Calculated properties

ωB97M-V//r2SCAN+rVV10 run on COS on an amorphous Al2O3 film surface with [OH] = 7.2 nm⁻², non-dissociative adsorption, θ = 0.90 nm⁻² (remark: not checked against measurements; one small patch, and a learned potential made the glass; the surface is metastable, as it has a lower form) finished: adsorption energy, defined as E(adsorbate/surface) − E(surface) − E(free adsorbate) = -0.50 eV